Relaxed structures from a DFT study of Si on Ga's site at the P core of the perfect 60° dislocation in GaP (F-43m)

They can include metastable forms and reference structures, such as a clean host or a free molecule. Learned potentials proposed many of the starting structures, and made any amorphous part.

The defect in the dipole's cell (Ga287P288Si, charge -1), relaxed in r2SCAN:
576
Lattice="18.2202 -18.9769 -0.8794 21.7806 18.9769 0.4988 0 0 15.4207" pbc="T T T"
P 23.839 -0.408 -0.217
P 22.121 -3.563 0.006
Ga 17.619 -2.765 -0.01
Ga 24.34 -2.747 0.009
P 20.064 -6.719 0.148
Ga 22.285 -5.929 0.129
P 15.466 -3.603 0.074
P 19.855 -16.202 0.187
Ga 15.492 -15.419 0.24
Ga 22.132 -15.401 0.198
P 22.297 -13.033 0.217
Ga 24.573 -12.284 0.231
Ga 17.856 -12.247 0.245
P 17.901 -9.885 0.247
P 24.625 -9.887 0.211
Ga 20.116 -9.084 0.205
P 26.883 -6.644 0.192
Ga 15.631 -5.953 0.206
P 29.181 -3.283 0.164
P 10.636 -0.641 0.219
P 15.644 -13.058 0.302
Ga 26.877 -9.064 0.254
Ga 29.139 -5.736 0.256
Ga 13.517 -9.124 0.361
P 13.464 -6.792 0.362
Ga 11.175 -2.918 0.372
Ga 31.649 -2.617 0.447
P 11.322 -9.901 0.484
Ga 9.098 -6.127 0.585
P 38.936 -0.417 0.613
P 32.303 -0.312 0.647
Ga 34.594 0.407 0.626
P 6.879 -6.782 0.695
P 9.087 -3.829 0.7
Ga 4.981 -2.746 0.849
P 35.06 2.752 0.797
Ga 33.106 6.757 0.925
P 5.543 -0.428 1.042
Ga 7.875 0.321 1.049
Ga 1.209 0.426 0.994
Ga 30.884 3.792 0.968
P 30.884 6.097 1.031
P 8.496 2.639 1.107
Ga 28.663 9.876 1.13
P 28.722 3.027 1.188
Ga 10.922 3.337 1.245
P 10.883 5.783 1.219
Ga 26.49 6.819 1.23
P 13.135 9.091 1.237
P 26.453 9.145 1.234
P 24.334 5.946 1.321
Ga 13.132 6.67 1.29
P 19.875 9.079 1.334
Ga 15.394 9.882 1.305
Ga 22.092 9.884 1.313
P 22.147 12.248 1.336
P 15.458 12.27 1.303
Ga 17.729 13.038 1.346
Ga 24.359 13.071 1.302
P 15.626 2.733 1.423
Ga 17.845 3.546 1.45
Ga 24.475 3.588 1.382
P 17.696 5.916 1.367
Ga 19.916 6.712 1.365
P 17.935 15.404 1.396
P 24.537 15.43 1.374
Ga 20.218 16.219 1.409
P 13.853 -0.504 1.514
P 22.315 2.753 1.467
Ga 16.011 0.375 1.6
P 20.518 -0.421 1.687
P 27.158 -0.335 1.703
Ga 22.691 0.402 1.673
Ga 29.113 0.82 1.781
P 18.755 -3.57 1.94
Ga 20.947 -2.767 1.906
P 25.577 -3.506 1.979
Ga 14.341 -2.809 1.981
Ga 27.839 -2.629 2.019
Ga 18.781 -15.402 2.123
Ga 21.188 -12.239 2.146
P 21.24 -9.869 2.134
Ga 23.484 -9.088 2.13
P 16.74 -6.739 2.134
P 23.449 -6.708 2.07
Ga 18.932 -5.93 2.068
Ga 25.686 -5.885 2.096
P 16.543 -16.227 2.153
P 18.95 -13.038 2.164
Ga 14.583 -12.247 2.244
P 27.999 -9.909 2.201
Ga 16.8 -9.094 2.18
P 30.271 -6.608 2.213
P 14.606 -9.902 2.274
Ga 12.363 -6.027 2.301
Ga 32.563 -5.878 2.344
P 12.245 -3.702 2.283
Ga 10.219 -9.16 2.432
P 32.733 -3.498 2.383
Ga 35.079 -2.749 2.447
P 10.194 -6.849 2.486
P 35.625 -0.42 2.544
Ga 37.894 0.402 2.549
Ga 5.838 -5.972 2.648
Ga 31.349 0.652 2.616
P 5.928 -3.632 2.747
Ga 8.134 -2.969 2.676
Ga 34.076 3.622 2.746
P 34.164 5.96 2.831
P 2.229 -0.393 2.925
P 31.879 2.938 2.862
P 8.754 -0.702 2.993
Ga 4.51 0.419 2.964
P 5.013 2.757 2.995
Ga 7.36 3.483 3.033
Ga 29.79 6.828 2.984
P 29.768 9.142 3.035
Ga 27.656 3.775 3.128
P 7.467 5.876 3.05
P 27.589 6.091 3.145
Ga 9.751 6.64 3.126
Ga 12.012 9.94 3.144
P 12.174 2.622 3.209
P 14.305 5.894 3.24
P 16.522 9.081 3.241
P 23.183 9.091 3.234
Ga 25.373 9.918 3.175
P 25.407 12.26 3.215
Ga 12.62 0.255 3.337
P 25.576 2.797 3.316
Ga 14.414 3.506 3.31
P 21.037 5.921 3.298
Ga 16.547 6.701 3.281
Ga 23.231 6.732 3.251
Ga 18.763 9.869 3.261
P 18.829 12.239 3.273
Ga 21.067 13.045 3.272
P 21.27 15.409 3.33
Ga 23.512 16.246 3.317
P 19.001 2.749 3.401
Ga 21.194 3.558 3.38
P 17.181 -0.423 3.575
P 23.838 -0.409 3.638
Ga 19.363 0.394 3.576
Ga 25.991 0.462 3.585
Ga 17.615 -2.765 3.844
P 15.462 -3.602 3.927
P 22.121 -3.564 3.862
Ga 24.34 -2.748 3.864
P 19.856 -16.202 4.042
Ga 22.138 -15.403 4.043
P 20.064 -6.719 4.003
P 26.883 -6.641 4.048
Ga 22.285 -5.931 3.984
P 29.183 -3.281 4.02
Ga 15.493 -15.421 4.095
P 22.298 -13.032 4.072
Ga 24.569 -12.269 4.091
Ga 17.857 -12.248 4.099
P 17.901 -9.886 4.102
P 24.623 -9.876 4.071
Ga 20.117 -9.085 4.06
Ga 26.878 -9.059 4.11
Ga 15.628 -5.952 4.061
Ga 29.141 -5.734 4.111
P 10.653 -0.658 4.111
P 15.645 -13.059 4.157
Ga 13.515 -9.12 4.214
P 13.461 -6.788 4.214
Ga 11.181 -2.926 4.237
P 11.32 -9.897 4.338
Ga 31.651 -2.617 4.302
Ga 9.101 -6.133 4.444
P 38.923 -0.417 4.474
P 32.308 -0.312 4.502
Ga 34.6 0.405 4.48
P 6.88 -6.785 4.55
P 9.093 -3.841 4.56
Ga 4.98 -2.745 4.697
P 35.061 2.751 4.651
Ga 30.884 3.794 4.823
Ga 33.105 6.76 4.779
P 5.532 -0.427 4.891
Ga 7.872 0.309 4.901
Ga 1.189 0.428 4.856
P 30.884 6.098 4.886
P 8.491 2.637 4.962
P 28.722 3.03 5.042
Ga 28.662 9.875 4.985
Ga 10.912 3.333 5.095
P 10.882 5.784 5.073
Ga 13.129 6.67 5.144
Ga 26.49 6.818 5.085
P 13.135 9.091 5.092
P 26.452 9.143 5.089
Ga 24.475 3.588 5.237
P 17.695 5.915 5.222
P 24.333 5.945 5.176
Ga 19.915 6.711 5.22
P 19.875 9.079 5.19
Ga 15.393 9.882 5.16
Ga 22.091 9.884 5.168
P 22.147 12.248 5.191
P 15.457 12.27 5.159
Ga 17.728 13.038 5.202
Ga 24.359 13.071 5.157
P 24.536 15.428 5.229
P 15.622 2.733 5.276
P 22.315 2.752 5.322
Ga 17.841 3.545 5.304
P 17.932 15.404 5.252
Ga 20.213 16.218 5.266
P 13.85 -0.504 5.372
P 20.516 -0.421 5.542
Ga 16.006 0.374 5.458
Ga 22.69 0.402 5.528
P 27.159 -0.335 5.557
Ga 29.115 0.82 5.622
P 18.753 -3.569 5.793
P 25.577 -3.506 5.835
Ga 14.344 -2.807 5.837
Ga 20.945 -2.768 5.76
P 23.449 -6.708 5.929
Ga 18.931 -5.93 5.922
Ga 27.839 -2.629 5.874
P 16.542 -16.227 6.009
Ga 18.78 -15.402 5.977
P 18.949 -13.038 6.02
Ga 21.188 -12.239 6
P 21.24 -9.87 5.99
Ga 16.8 -9.094 6.034
Ga 23.484 -9.088 5.991
P 16.739 -6.739 5.988
Ga 25.686 -5.885 5.952
Ga 14.583 -12.246 6.098
P 14.605 -9.901 6.127
P 27.999 -9.909 6.057
P 30.271 -6.608 6.069
P 12.252 -3.709 6.144
Ga 12.365 -6.031 6.161
Ga 32.563 -5.878 6.2
P 32.732 -3.498 6.24
Ga 10.219 -9.161 6.29
P 10.195 -6.851 6.347
Ga 35.078 -2.749 6.305
P 35.623 -0.42 6.403
Ga 37.892 0.402 6.412
Ga 5.84 -5.971 6.5
Ga 8.14 -2.968 6.527
Ga 31.348 0.652 6.468
P 5.933 -3.63 6.597
Ga 34.076 3.622 6.6
P 31.879 2.938 6.717
P 34.164 5.959 6.684
P 2.223 -0.392 6.78
Ga 4.501 0.422 6.805
P 5.01 2.759 6.847
Ga 29.79 6.827 6.839
P 8.76 -0.701 6.859
Ga 7.357 3.486 6.877
P 7.466 5.878 6.905
P 29.768 9.142 6.89
Ga 27.656 3.774 6.983
P 27.589 6.09 7
Ga 9.75 6.64 6.977
Ga 12.012 9.94 6.999
Ga 25.373 9.918 7.03
P 12.171 2.618 7.061
P 14.304 5.892 7.094
Ga 16.546 6.7 7.135
Ga 23.231 6.732 7.107
P 16.521 9.08 7.096
P 23.183 9.091 7.089
Ga 18.762 9.869 7.116
P 18.828 12.239 7.128
P 25.408 12.261 7.069
Ga 21.066 13.044 7.127
Ga 12.611 0.25 7.195
P 25.576 2.798 7.171
Ga 14.411 3.503 7.163
Ga 21.194 3.558 7.234
P 21.037 5.921 7.153
P 21.268 15.408 7.186
Ga 23.51 16.246 7.169
P 19.001 2.749 7.255
P 17.182 -0.424 7.431
Ga 19.363 0.394 7.432
Ga 25.992 0.462 7.439
P 23.839 -0.408 7.493
P 22.12 -3.563 7.716
Ga 17.616 -2.765 7.7
Ga 24.34 -2.747 7.719
Ga 22.284 -5.929 7.839
P 15.464 -3.603 7.783
P 19.853 -16.202 7.898
Ga 15.492 -15.419 7.95
Ga 22.129 -15.402 7.89
P 22.296 -13.034 7.929
P 24.624 -9.887 7.931
Ga 20.116 -9.084 7.915
P 20.063 -6.719 7.858
P 26.882 -6.644 7.904
Ga 15.63 -5.953 7.916
P 29.181 -3.283 7.875
P 15.644 -13.057 8.011
Ga 24.572 -12.285 7.953
Ga 17.856 -12.247 7.954
P 17.9 -9.885 7.957
Ga 26.877 -9.064 7.967
Ga 29.139 -5.736 7.967
P 10.649 -0.659 7.999
Ga 13.516 -9.122 8.071
P 13.463 -6.789 8.073
Ga 11.188 -2.926 8.094
P 11.323 -9.902 8.193
Ga 31.649 -2.618 8.158
Ga 9.1 -6.13 8.303
P 38.932 -0.417 8.335
Ga 34.595 0.407 8.336
P 6.88 -6.783 8.405
P 9.096 -3.833 8.418
P 32.303 -0.312 8.357
Ga 4.979 -2.749 8.542
P 35.06 2.752 8.506
Ga 33.106 6.756 8.634
P 5.524 -0.427 8.736
Ga 7.843 0.321 8.736
Ga 1.203 0.427 8.719
Ga 30.884 3.792 8.678
P 30.884 6.097 8.741
P 8.486 2.636 8.811
Ga 28.663 9.875 8.84
P 28.722 3.027 8.897
Ga 10.914 3.333 8.944
P 10.88 5.781 8.926
Ga 26.49 6.819 8.94
P 13.134 9.089 8.947
P 26.453 9.145 8.944
P 24.334 5.946 9.031
Ga 13.13 6.668 8.998
P 19.875 9.079 9.045
Ga 15.393 9.881 9.015
Ga 22.092 9.884 9.023
P 22.147 12.248 9.046
P 15.457 12.269 9.014
Ga 24.359 13.071 9.01
P 15.623 2.731 9.129
Ga 24.475 3.588 9.092
P 17.695 5.915 9.077
Ga 19.915 6.711 9.075
Ga 17.728 13.037 9.057
P 17.934 15.404 9.109
P 24.535 15.429 9.082
Ga 20.215 16.219 9.123
P 13.852 -0.509 9.227
P 22.315 2.753 9.176
Ga 17.843 3.545 9.159
Ga 16.008 0.373 9.315
P 20.519 -0.421 9.396
P 27.158 -0.336 9.412
Ga 22.692 0.402 9.382
Ga 29.113 0.82 9.488
P 18.756 -3.57 9.649
Ga 20.947 -2.767 9.615
P 25.577 -3.506 9.69
Ga 14.349 -2.809 9.695
Ga 27.838 -2.63 9.729
Ga 18.779 -15.399 9.833
P 21.24 -9.87 9.845
Ga 23.482 -9.086 9.844
P 16.74 -6.74 9.843
P 23.448 -6.707 9.782
Ga 18.932 -5.93 9.777
Ga 25.685 -5.885 9.807
P 16.541 -16.226 9.864
P 18.947 -13.036 9.875
Ga 21.185 -12.239 9.855
P 27.997 -9.918 9.913
Ga 16.8 -9.094 9.89
P 30.269 -6.612 9.924
Ga 14.583 -12.247 9.954
P 14.606 -9.903 9.983
Ga 12.367 -6.031 10.019
P 12.254 -3.706 10.004
Ga 10.221 -9.168 10.143
Ga 32.561 -5.88 10.055
P 32.731 -3.5 10.094
P 10.2 -6.858 10.198
Ga 35.077 -2.75 10.16
P 35.62 -0.42 10.257
Ga 37.888 0.403 10.266
Ga 31.348 0.652 10.325
Ga 5.841 -5.975 10.355
P 5.933 -3.628 10.444
Ga 8.139 -2.975 10.384
Ga 34.076 3.622 10.456
P 34.164 5.959 10.54
P 2.248 -0.393 10.648
P 31.879 2.938 10.572
P 8.766 -0.668 10.733
Ga 4.53 0.427 10.661
P 4.995 2.761 10.701
Ga 7.337 3.447 10.727
Ga 29.79 6.826 10.694
P 29.768 9.141 10.745
Ga 27.656 3.774 10.838
P 7.468 5.847 10.773
Ga 9.748 6.627 10.834
P 12.179 2.619 10.909
P 14.305 5.891 10.949
P 27.589 6.09 10.855
P 23.184 9.092 10.944
Ga 12.01 9.934 10.855
Ga 25.374 9.918 10.885
P 25.409 12.262 10.923
P 25.576 2.797 11.026
Ga 14.423 3.505 11.019
P 21.037 5.922 11.008
Ga 16.548 6.7 10.991
Ga 23.232 6.732 10.962
P 16.522 9.08 10.952
Ga 18.763 9.869 10.972
P 18.83 12.24 10.983
Ga 21.069 13.045 10.982
P 21.274 15.41 11.042
Ga 23.517 16.246 11.026
Ga 12.63 0.26 11.053
P 19.002 2.75 11.11
Ga 21.195 3.558 11.089
P 17.188 -0.424 11.285
P 23.839 -0.408 11.348
Ga 19.367 0.395 11.287
Ga 25.992 0.462 11.294
P 15.469 -3.604 11.639
P 22.121 -3.563 11.571
Ga 17.62 -2.765 11.556
Ga 24.34 -2.747 11.574
P 20.064 -6.719 11.713
Ga 22.284 -5.929 11.694
P 29.181 -3.284 11.73
P 19.851 -16.2 11.754
Ga 15.492 -15.42 11.806
Ga 22.128 -15.4 11.756
P 22.294 -13.032 11.784
Ga 24.569 -12.278 11.802
Ga 17.855 -12.247 11.81
P 17.9 -9.885 11.812
P 24.623 -9.883 11.781
Ga 20.116 -9.084 11.77
Ga 26.877 -9.065 11.821
P 26.882 -6.645 11.758
Ga 15.632 -5.954 11.772
Ga 29.139 -5.737 11.821
P 15.644 -13.058 11.867
Ga 13.517 -9.125 11.926
P 13.466 -6.792 11.928
P 10.658 -0.644 11.856
P 11.322 -9.902 12.049
Ga 11.186 -2.929 11.956
Ga 31.649 -2.619 12.013
Ga 9.104 -6.144 12.15
P 38.928 -0.415 12.186
P 32.302 -0.313 12.212
Ga 34.594 0.406 12.191
P 6.88 -6.784 12.26
P 9.1 -3.848 12.262
Ga 5.007 -2.757 12.401
P 35.06 2.751 12.362
Ga 30.884 3.793 12.534
Ga 33.106 6.757 12.49
P 5.63 -0.396 12.601
Si 7.912 0.251 12.606
Ga 1.196 0.43 12.57
P 30.884 6.097 12.597
P 8.461 2.528 12.666
Ga 28.663 9.873 12.695
P 28.722 3.028 12.753
Ga 10.954 3.312 12.812
P 10.874 5.764 12.784
Ga 26.49 6.818 12.795
P 13.131 9.084 12.802
P 26.453 9.144 12.799
Ga 24.475 3.588 12.947
P 17.696 5.916 12.932
P 24.334 5.945 12.887
Ga 13.129 6.66 12.855
Ga 19.917 6.713 12.931
P 19.877 9.08 12.9
Ga 15.391 9.878 12.87
Ga 22.094 9.885 12.878
P 15.456 12.268 12.869
P 22.151 12.251 12.901
Ga 17.727 13.037 12.912
Ga 24.365 13.075 12.866
P 24.549 15.438 12.937
P 15.627 2.732 12.986
P 22.315 2.753 13.032
Ga 17.846 3.546 13.014
P 17.933 15.404 12.963
Ga 20.215 16.219 12.977
P 13.861 -0.507 13.08
Ga 16.017 0.374 13.168
Ga 22.692 0.402 13.238
P 20.519 -0.42 13.252
P 27.158 -0.335 13.267
Ga 29.112 0.822 13.346
P 18.756 -3.57 13.505
P 25.577 -3.506 13.545
Ga 14.35 -2.811 13.548
Ga 20.948 -2.767 13.471
P 23.448 -6.707 13.637
Ga 18.933 -5.93 13.633
Ga 27.839 -2.63 13.585
P 16.541 -16.226 13.72
Ga 18.778 -15.4 13.69
P 18.947 -13.036 13.731
Ga 21.185 -12.239 13.713
P 21.24 -9.87 13.7
Ga 16.8 -9.094 13.746
Ga 23.482 -9.087 13.698
P 16.741 -6.74 13.7
Ga 25.686 -5.885 13.662
Ga 14.583 -12.247 13.809
P 14.606 -9.903 13.839
P 27.998 -9.917 13.766
P 30.27 -6.611 13.779
Ga 12.368 -6.036 13.871
Ga 32.562 -5.879 13.91
P 12.256 -3.711 13.857
P 32.732 -3.499 13.95
Ga 10.22 -9.165 13.999
Ga 35.078 -2.75 14.014
P 10.197 -6.854 14.055
P 35.621 -0.42 14.112
Ga 37.888 0.403 14.12
Ga 5.835 -5.979 14.211
Ga 8.129 -3.001 14.218
Ga 31.348 0.653 14.18
P 5.922 -3.635 14.314
Ga 34.076 3.622 14.312
P 31.879 2.938 14.428
P 34.164 5.959 14.396
P 8.722 -0.705 14.519
P 2.259 -0.392 14.478
Ga 4.544 0.429 14.535
Ga 29.79 6.827 14.55
P 5.001 2.764 14.563
Ga 7.343 3.45 14.603
P 7.47 5.851 14.605
P 29.768 9.142 14.601
Ga 27.656 3.774 14.694
P 27.589 6.09 14.71
Ga 9.75 6.63 14.691
Ga 12.01 9.935 14.71
Ga 25.373 9.916 14.74
P 12.186 2.617 14.784
P 14.306 5.893 14.806
Ga 16.549 6.701 14.846
Ga 23.232 6.732 14.817
P 16.522 9.081 14.807
P 23.183 9.09 14.8
Ga 18.764 9.87 14.826
P 18.831 12.24 14.837
P 25.405 12.259 14.78
Ga 21.07 13.046 14.837
Ga 12.637 0.255 14.906
P 25.576 2.798 14.881
Ga 14.427 3.507 14.877
Ga 21.195 3.558 14.945
P 21.037 5.921 14.864
P 21.276 15.41 14.894
Ga 23.52 16.247 14.879
P 19.002 2.75 14.966
P 17.188 -0.424 15.141
Ga 19.367 0.395 15.142
Ga 25.992 0.462 15.15
